DFT results

Task: estimate the PBEsol on rescaled r²SCAN geometries result for a freestanding 2.04-nm-diameter nanowire oriented along the [010] direction of NiSi in #62 (longitudinal transport at 300 K, one 92-atom Ni₄₆Si₄₆ unit per period) (remark: not checked against measurements).
Answer: ballistic Landauer conductance 18.7 G₀, specific ballistic conductance Gb/A 0.445 ×10¹⁵ S/m², (G_bal/A)/(G_bal/A)_bulk 0.771 and conductivity ratio σ/σ_bulk assuming equal, constant relaxation times 0.337

Task: estimate the DFT (r2SCAN) result for a free-standing 0.64 nm diameter [001] nanowire of Ta2Si in I4/mcm (10 atoms per repeat, as Ta6Si4, 300 K, current along the wire) (remark: not checked against measurements; magnetic here, unlike the bulk, perhaps spuriously; functionals differ widely on its moments).
Answer: conductance in the ballistic limit (Fermi energy shifted by -0.2 eV) 1.67 G₀, conductance in the ballistic limit (Fermi energy shifted by -0.1 eV) 0.0767 G₀, conductance in the ballistic limit (Fermi energy shifted by +0.1 eV) 0.0400 G₀ and conductance in the ballistic limit (Fermi energy shifted by +0.2 eV) 0.895 G₀